Calculations on the reaction [C2F3O2]* + Mo(CO)6 → [C2F3O2]Mo(CO)5* + CO at a full inhibitor layer of CF3COOH (bound by CF3COOH + OH* → C2O2F3* + H2O; 3.4 per nm²) on amorphous SiO2 with 4.1 OH/nm² (1.45 nm² slab cell, gas phase at 10 Pa) with transition-state theory on HSE06-D3(BJ)//r²SCAN+rVV10 (remark: not checked against measurements; an unconfirmed saddle; one patch of a glass that a learned potential made; the slab has a lower form; with estimated vibrations) yield an Arrhenius parameter E_a for the rate constant from the adsorbed state at 250 °C of 1.46 eV, a log10 of the surface reaction rate constant relative to the adsorbed state, k in s⁻¹, T = 250 °C of -1.3, a log10 k_r (reverse reaction, k_r in s⁻¹) at 250 °C of 8.5 and a log10 γ (γ = reaction probability per collision) at 250 °C of -13.8. Calculations on the reaction N-H* + SiMe2(tBu)(NMe2) → N-SiMe2(tBu)* + HNMe2 (SiMe2(tBu)(NMe2) = (tert-butyl)(dimethylamino)dimethylsilane) on amorphous Si3N4 surface with 4.3 NH2 nm⁻² and 4.3 NH nm⁻² (1.16 nm² slab cell, gas phase at 10 Pa) with transition-state theory on rev-vdW-DF2//r²SCAN+rVV10 (remark: this method missed its lab check on sticking probabilities; its edge-sharing tetrahedra may be unusually reactive; one patch of a glass that a learned potential made; the slab has a lower form) yield an Arrhenius parameter E_a for the rate constant from the adsorbed state at 250 °C of 1.52 eV, a log10 of the surface reaction rate constant relative to the adsorbed state, k in s⁻¹, T = 250 °C of -3.5, a log10 k_r (reverse reaction, k_r in s⁻¹) at 250 °C of -4.7 and a log10 γ (γ = reaction probability per collision) at 250 °C of -17.0. Calculations on the reaction IiPr → C9H15N2* + H* (by C-H scission; IiPr = 1,3-diisopropylimidazol-2-ylidene) on bare W(110) (1.13 nm² cell, gas at 10 Pa) with transition-state theory on optB88-vdW//r²SCAN+rVV10 (remark: r2SCAN+rVV10 missed its lab check on sticking probabilities) yield an Arrhenius parameter E_a for the rate constant from the adsorbed state at 250 °C of 0.46 eV, a log10 of the surface reaction rate constant relative to the adsorbed state, k in s⁻¹, T = 250 °C of 8.2, a log10 k_r (reverse reaction, k_r in s⁻¹) at 250 °C of 4.3 and a log10 γ (γ = reaction probability per collision) at 250 °C of 0.0. With transition-state theory on r²SCAN+rVV10, we obtain for the reaction RuCp2 → C10H9Ru* + H* (by C-H scission; RuCp2 = bis(cyclopentadienyl)ruthenium) at a full inhibitor layer of butylphosphonic acid (bound by BuPO3H2 → PC4H10O3* + ½ H2; 5.7 per nm²) on pristine Ru(0001) (1.57 nm² slab cell, gas phase at 10 Pa) (remark: not checked against measurements; a structure isn't fully relaxed; an inhibitor lifts off the surface, over an unknown barrier; from a constrained structure, not a true saddle; includes a rearrangement of the surface; the inhibitors move aside, over an unknown barrier; the reference layer relaxed to a lower form; with estimated vibrations) an Arrhenius parameter E_a for the rate constant from the adsorbed state at 250 °C of 5.06 eV, a log10 of the first-order pre-exponential factor for reaction of the adsorbed species in s⁻¹ at 250 °C of 12.1, a log10 of the surface reaction rate constant relative to the adsorbed state, k in s⁻¹, T = 250 °C of -36.7 and a log10 γ (γ = reaction probability per collision) at 250 °C of -47.6. With transition-state theory on optB88-vdW//r²SCAN+rVV10, we obtain for the reaction [C2H5S]* + MoCl5 → Cl* + [C2H5S]MoCl4 at a full inhibitor layer of ethanethiol (bound by EtSH + OH* → C2H5S* + H2O; 4.5 per nm²) on amorphous Al2O3 with 7.2 OH per nm² (1.11 nm² cell, gas at 10 Pa) (remark: not checked against measurements; from a constrained structure, not a true saddle; one patch of a glass that a learned potential made; the slab has a lower form; with estimated vibrations) an Arrhenius parameter E_a for the rate constant from the adsorbed state at 400 °C of 0.39 eV, a log10 of the surface reaction rate constant relative to the adsorbed state, k in s⁻¹, T = 400 °C of 10.3, a log10 k_r (reverse reaction, k_r in s⁻¹) at 400 °C of 10.7 and a log10 γ (γ = reaction probability per collision) at 400 °C of -0.5. Calculations on the reaction Hf(NMe2)4 → C8H23HfN4* + H* (by C-H scission; Hf(NMe2)4 = tetrakis(dimethylamido)hafnium) at a full inhibitor layer of methanethiol (bound by MeSH → CH3S* + ½ H2; 6.1 per nm²) on pristine Cu(111) (1.48 nm² slab cell, gas phase at 10 Pa) with transition-state theory on rev-vdW-DF2//r²SCAN+rVV10 (remark: not checked against measurements; an unconfirmed saddle; the inhibitors move aside, over an unknown barrier; with estimated vibrations) yield an Arrhenius parameter E_a for the rate constant from the adsorbed state at 250 °C of 1.95 eV, a log10 of the surface reaction rate constant relative to the adsorbed state, k in s⁻¹, T = 250 °C of -8.9 and a log10 γ (γ = reaction probability per collision) at 250 °C of -23.3. With transition-state theory on r²SCAN+rVV10, we obtain for the reaction [C4H9O3P]H* + MoO2Cl2 → [C4H9O3P]MoOCl2(OH)* at a full inhibitor layer of butylphosphonic acid (bound by BuPO3H2 → PC4H10O3* + ½ H2; 5.6 per nm²) on bare TiN(100) (1.78 nm² cell, gas at 10 Pa) (remark: not checked against measurements; a higher saddle may lie on the way; with estimated vibrations) an Arrhenius parameter E_a for the rate constant from the adsorbed state at 400 °C of 2.29 eV, a log10 of the first-order pre-exponential factor for reaction of the adsorbed species in s⁻¹ at 400 °C of 10.5, a log10 of the surface reaction rate constant relative to the adsorbed state, k in s⁻¹, T = 400 °C of -6.6, a log10 k_r (reverse reaction, k_r in s⁻¹) at 400 °C of 12.4 and a log10 of the forward turnover frequency in s⁻¹ at 400 °C, neglecting the reverse reaction of -16.0. With transition-state theory on HSE06-D3(BJ)//r²SCAN+rVV10, we obtain for the reaction O-H* + HfCl4 → O-HfCl3* + HCl at a full inhibitor layer of bis(dimethylamino)dimethylsilane (bound by SiMe2(NMe2)2 + H* → SiC4H12N* + C2H7N; 1.7 per nm²), less one molecule per cell, on amorphous HfO2 with 6.7 OH/nm² (1.19 nm² slab cell, gas phase at 10 Pa) (remark: not checked against measurements; from a constrained structure, not a true saddle; one patch of a glass that a learned potential made; the true top may be higher; with estimated vibrations) an Arrhenius parameter E_a for the rate constant from the adsorbed state at 250 °C of 0.91 eV, a log10 of the surface reaction rate constant relative to the adsorbed state, k in s⁻¹, T = 250 °C of 4.3 and a log10 γ (γ = reaction probability per collision) at 250 °C of 0.0.